compound  system  method  remark  result
anti-aligned van der Waals bilayer of PtS2 with an AbC bottom layer and a CbA top layer  under a vertical pressure of 1 GPa, sites lettered from the bottom, anions in capitals  optB86b-vdW  not checked against measurements; sensitive to the choice of valence shells  energy (enthalpy) with respect to AbC AcB stacking 163.39 meV per unit cell; distance from the top atomic plane of the lower layer to the bottom atomic plane of the upper layer 3.486 Å
antiparallel bilayer of ZrSe2 with its upper layer shifted 5/12 of the cell's long diagonal from AbC CbA stacking  under a vertical pressure of 2 GPa, sites lettered from the bottom, anions in capitals, AbC AcB is at 1/3  r2SCAN+rVV10  not checked against measurements  energy (enthalpy) with respect to AbC AcB stacking 14.15 meV per unit cell; distance from the top atomic plane of the lower layer to the bottom atomic plane of the upper layer 2.964 Å; ΔV (top vacuum − bottom vacuum) 54.9 mV